Computed values

ordered PbSb₀.₂₅P₀.₇₅ (space group P3̄), temperature: 600, bands: hse06, carriers: holes, doping: 19 by r2SCAN's bands fitted to HSE06's (with spin-orbit coupling) -> band-gap energy of the bands employed, from HSE06 with spin-orbit coupling (SOC) 0.72 eV
HgAsP (space group P4₁2₁2), temperature: 600, bands: hse06, carriers: holes, doping: 19 by r2SCAN's bands fitted to HSE06's (with spin-orbit coupling) -> band-gap energy of the bands employed, from HSE06 with spin-orbit coupling (SOC) 1.08 eV
PtRb₂Se₂ (space group Immm), temperature: 600, bands: hse06, carriers: electrons, doping: 19 by r2SCAN's bands fitted to HSE06's (with spin-orbit coupling) -> band-gap energy of the bands employed, from HSE06 with spin-orbit coupling (SOC) 2.06 eV
Rh₃GaO₆ (space group Pc), temperature: 900, bands: hse06, carriers: electrons, doping: 19 by r2SCAN's bands fitted to HSE06's (with spin-orbit coupling) -> band-gap energy of the bands employed, from HSE06 with spin-orbit coupling (SOC) 2.78 eV
hexagonal antiperovskite BiBa₃N by r2SCAN's bands fitted to HSE06's (with spin-orbit coupling) -> band-gap energy of the bands employed, from HSE06 with spin-orbit coupling (SOC) 0.99 eV
Te₈S (space group C2), temperature: 900, bands: hse06, carriers: electrons, doping: 19 by r2SCAN's bands fitted to HSE06's (with spin-orbit coupling) -> band-gap energy of the bands employed, from HSE06 with spin-orbit coupling (SOC) 1.10 eV
Ba₄As₂Se (space group I4̄2d), temperature: 600, bands: hse06, carriers: holes, doping: 19 by r2SCAN's bands fitted to HSE06's (with spin-orbit coupling) -> band-gap energy of the bands employed, from HSE06 with spin-orbit coupling (SOC) 1.71 eV
Cd5OS4 (space group I-4m2) by r2SCAN's bands fitted to HSE06's (with spin-orbit coupling) -> band-gap energy of the bands employed, from HSE06 with spin-orbit coupling (SOC) 1.72 eV
ordered GeTe₀.₇₅Se₀.₂₅ (space group R3m), temperature: 900, bands: hse06, carriers: electrons, doping: 19 by r2SCAN's bands fitted to HSE06's (with spin-orbit coupling) -> band-gap energy of the bands employed, from HSE06 with spin-orbit coupling (SOC) 0.57 eV
WBi₆O₁₂ (space group R3̄), temperature: 900, bands: hse06, carriers: electrons, doping: 19 by r2SCAN's bands fitted to HSE06's (with spin-orbit coupling) -> band-gap energy of the bands employed, from HSE06 with spin-orbit coupling (SOC) 2.83 eV
Pb₂PoTe (space group Fd3̄m), temperature: 300, bands: hse06, carriers: holes, doping: 19 by r2SCAN's bands fitted to HSE06's (with spin-orbit coupling) -> band-gap energy of the bands employed, from HSE06 with spin-orbit coupling (SOC) 0.10 eV
indium monosulfide (space group P6₃/mmc), temperature: 900, bands: hse06, carriers: holes, doping: 19 by r2SCAN's bands fitted to HSE06's (with spin-orbit coupling) -> band-gap energy of the bands employed, from HSE06 with spin-orbit coupling (SOC) 1.76 eV